Simulation summary

When a (010)-oriented RuScTa2 surface (Immm) (4.5 Å slab) is calculated with DFT (PBEsol), the surface formation energy is 2.12 J/m2.
When a (001)-oriented BiIrO4 surface (P21/c) (11.0 Å slab) is calculated with r²SCAN+D3(BJ), the surface formation energy is 1.02 J/m2.
When the (10-10) surface of Sr6RhGa2 (P-62m) (7.6 Å film) is calculated with hybrid DFT (HSE06) (remark: doubtful: it includes the strain energy of another functional's geometry), the surface formation energy is 0.50 J/m2.
We ran HSE12s on a (10-10)-oriented AsMnNb surface (P-62m) (11.1 Å slab) (remark: not the ground state; doubtful: it includes the strain energy of another functional's geometry) and found that its surface formation energy is 1.34 J/m2.
We ran hybrid DFT (HSE06) on the (100) surface of NiSe (P42/mnm) (9.6 Å film) (remark: doubtful: it includes the strain energy of another functional's geometry) and found that its surface formation energy is 0.43 J/m2.
We ran PET-OMAD-S (machine-learned potential) on a (100)-oriented Mg2PRu2 surface (P4/mbm) (12.0 Å slab) and found that its surface formation energy is 2.05 J/m2.
We ran EAM (force field) on a (001)-oriented MoW2 surface (I4/mmm) (9.4 Å slab) and found that its surface formation energy is 3.21 J/m2.
We ran hybrid DFT (HSE06) on a (100)-oriented CaGeIr2Ti surface (I-4m2) (6.0 Å slab) (remark: doubtful: it includes the strain energy of another functional's geometry) and found that its surface formation energy is 1.42 J/m2.